Task: estimate the DFT (r2SCAN) result for Ca5Sn3H (I4/mcm).
Answer: ΔE_f -0.77 eV per atom

Q: What does DFT (r2SCAN) give for BaPd2Zn2 (Fddd)?
A: The ΔE_f is -0.55 eV per atom.

Task: estimate the DFT (r2SCAN) result for CaOs4Si2 (Cmmm).
Answer: ΔE_f -0.44 eV per atom

Q: What does DFT (r2SCAN) give for CaTiN2 (P4/nmm)?
A: The ΔE_f is -1.64 eV per atom.

Task: estimate the r²SCAN+rVV10 result for BaAgAs2 (Cmcm).
Answer: ΔE_f -0.71 eV per atom

Q: What does r²SCAN+rVV10 give for Sn4SbTe7 (P-3m1)?
A: The ΔE_f is -0.22 eV per atom.

Q: What does DFT (r2SCAN) give for Rb4IO5 (I4)?
A: The ΔE_f is -1.23 eV per atom.

Q: What does DFT (r2SCAN) give for K2Mg3F8 (C2/m)?
A: The ΔE_f is -3.56 eV per atom.

Q: What does DFT (r2SCAN) give for Hf4MnSb2 (I4/mcm)?
A: The ΔE_f is -0.47 eV per atom.

Q: What does DFT (r2SCAN) give for Y2InN (R-3m)?
A: The ΔE_f is -1.20 eV per atom.

Q: What does DFT (r2SCAN) give for Li2Sr3 (P42/mnm)?
A: The ΔE_f is -0.01 eV per atom.

Task: estimate the DFT (r2SCAN) result for Y3AuN (Cmcm).
Answer: ΔE_f -1.15 eV per atom